We ran HSE06 on the Be1 Br4 Cu2 (100) surface in #121 (8.4 Å thin film) and found that its theoretical bandgap energy is 4.04 eV.
When a Hf dopant on a Ti site (Hf_{Ti}) in C4 Si3 Ti1 in #38 (substituted fraction x = 1/6) is calculated with LDA (remark: doubtful: it includes the strain energy of another functional's geometry), the energy of substitution is 0.53 eV.
We ran r2SCAN on Ca2Zn4AlSn3 in C222 and found that its E_f is -0.29 eV/atom.
When Al1 Mn1 Pt1 Rh1 in #216 is calculated with PBEsol, the E_f is -0.66 eV/atom.